Simulation summary

PBE+D4 predicts that a sheet of ZnHgBr4 (+3.6% biaxial strain in its plane) has a hole mass (harmonic mean over directions) of 0.989 m_e, an energy relative to the unstrained cell of 13.75 meV/atom and a mean in-plane stress, positive in tension of 1.337 N/m.
DFT-PBEsol predicts that Y2SnSiO7 (space group Cm) (constrained to the Y2GeSiO7 lattice) has a hole mass (harmonic mean over directions) of 3.713 m_e.
DFT-r2SCAN gives LiAgAu2Br8 (space group P-1) a hole mass (harmonic mean over directions) of 1.752 m_e.
PBE+D3(BJ) predicts that ordered HfS1.5Se0.5 (space group P3m1) ((0001) biaxial strain, ε = -1.5%) (remark: doubtful: the gap is so narrow that the bands may be inverted) has a hole mass (harmonic mean over directions) of 0.286 m_e.
DFT (LDA) predicts that ordered SrHf0.5Ti0.5O3 (space group Amm2) ((001) biaxial strain, ε = -1%) (remark: doubtful) has a hole mass (harmonic mean over directions) of 1.329 m_e.
DFT (LDA) gives TaSbO5 (space group Pm) a hole mass (harmonic mean over directions) of 1.957 m_e, a shear modulus (Hill average) of 69.17 GPa, a Young's modulus (Hill average) of 185.1 GPa, a Poisson's ratio (Hill average) of 0.338 and a longitudinal speed of sound in a polycrystal of 6.497 km/s.
DFT (LDA) predicts that ordered K0.5Li0.5NbO3 (space group R32) (at 8 GPa) has a hole mass (harmonic mean over directions) of 1.725 m_e.
DFT (LDA) predicts that NaAgCl2 (space group P3m1) has a hole mass (harmonic mean over directions) of 1.313 m_e.
TPSS predicts that wurtzite-derived zinc silicon nitride ((001) biaxial strain, ε = +0.5%) has a hole mass (harmonic mean over directions) of 1.130 m_e.
DFT-PBEsol predicts that ScCu3Ga2O6 (space group C2/m) (remark: doubtful) has a hole mass (harmonic mean over directions) of 4.213 m_e.
PBE+D3 predicts that SnSi5C6 (space group P3m1) ((0001) biaxial strain, ε = +1.5%) has a hole mass (harmonic mean over directions) of 0.629 m_e.
DFT-PBEsol predicts that LiScO2 (space group C2/c) (on the lattice of LiAuO2) has a hole mass (harmonic mean over directions) of 1.024 m_e.
SCAN gives vacancy-ordered double perovskite Cs2PtCl6 (space group Fm-3m) a hole mass (harmonic mean over directions) of 3.529 m_e.
DFT (LDA) predicts that SnO2 (stannic oxide) (space group P6_222) (remark: doubtful) has a hole mass (harmonic mean over directions) of 3.917 m_e.
SCAN gives YSc2N3 (space group P2/m) a hole mass (harmonic mean over directions) of 0.357 m_e.
DFT-PBE predicts that ordered MgZr0.5Ti0.5O3 (space group P4mm) (remark: doubtful) has a hole mass (harmonic mean over directions) of 1.986 m_e.